Formula	Symmetry	Method	Remark	Electron effective mass [m_e]
Ge$_{3}$Si$_{11}$	R3m, rhombohedral	LDA	doubtful: the gap is so narrow that the bands may be inverted	0.27